According to r²SCAN, Ru substituting for Al at the Σ5 (310)[001] symmetric tilt grain boundary in CsCl-type NiAl (substituting for Al 1.9 Å from the boundary plane, one solute atom per 0.78 nm²) (remark: not checked against measurements) has a segregation energy relative to a substitutional site in bulk NiAl (negative = favorable segregation) of -0.16 eV.